monoclinic Hf5Co4 (space group #12) was studied in DFT (r2SCAN), where its optical reflectivity R at 450 nm equals 55 %, its optical reflectivity R at 550 nm equals 59 %, its optical reflectivity R at 633 nm equals 58 % and its optical reflectivity R at 650 nm equals 58 %. Within r2SCAN+rVV10, monoclinic Y4SiPTe2 (space group #10) is found to have an optical reflectivity R at 450 nm of 32 %, an optical reflectivity R at 550 nm of 32 %, an optical reflectivity R at 633 nm of 35 % and an optical reflectivity R at 650 nm of 35 %. Within DFT (r2SCAN), orthorhombic Sc4AsSe2 (space group #63) is found to have an optical reflectivity R at 450 nm of 32 %, an optical reflectivity R at 550 nm of 42 %, an optical reflectivity R at 633 nm of 42 % and an optical reflectivity R at 650 nm of 43 %. Within DFT (r2SCAN), tetragonal LaRuCuGa2 (space group #129) is found to have an optical reflectivity R at 450 nm of 49 %, an optical reflectivity R at 550 nm of 57 %, an optical reflectivity R at 633 nm of 62 % and an optical reflectivity R at 650 nm of 63 %. orthorhombic ScPd5 (space group #65) was studied in DFT (r2SCAN), where its optical reflectivity R at 450 nm equals 60 %, its optical reflectivity R at 550 nm equals 53 %, its optical reflectivity R at 633 nm equals 52 % and its optical reflectivity R at 650 nm equals 54 %. triclinic PtAu2In4 (space group #2) was studied in DFT (r2SCAN), where its optical reflectivity R at 450 nm equals 67 %, its optical reflectivity R at 550 nm equals 70 %, its optical reflectivity R at 633 nm equals 69 % and its optical reflectivity R at 650 nm equals 69 %. Within DFT (r2SCAN), LaWC2 (space group Pnma) is found to have an optical reflectivity R at 450 nm of 41 %, an optical reflectivity R at 550 nm of 42 %, an optical reflectivity R at 633 nm of 45 % and an optical reflectivity R at 650 nm of 45 %. Within DFT (r2SCAN), tetragonal La2ScAu3Ga4 (space group #115) is found to have an optical reflectivity R at 450 nm of 53 %, an optical reflectivity R at 550 nm of 53 %, an optical reflectivity R at 633 nm of 55 % and an optical reflectivity R at 650 nm of 55 %.